DFT results

## 4H-carborundum, defect pair of vanadium substituting for Si and a C self-interstitial, 4H polytype, charge 0, spin 1/2, on the quasi-cubic site of Si, about Cs symmetry, nucleus: V with 5 C at 1.87 to 2.04 Å, part of the defect and with the most spin
HSE results
remark: not checked against measurements
quadrupole coupling eQVzz/h of ⁵¹V: 7.89 MHz
field-gradient asymmetry η: 0.07